First-principles data

Si-terminated HfSi(210) (lattice constants b < c < a) with adsorbed SiI4 was studied in rev-vdW-DF2 (remark: an adsorbate has partly split; a pose with a barely broken bond is lower; some starts fell apart, so it may be short-lived), where its nearest-neighbour I_ads–Hf_surf distance equals 2.83 Å, its shortest Si(adsorbate)–Si(surface) bond length equals 2.42 Å and its max. I-Si bond length (adsorbate) equals 3.03 Å.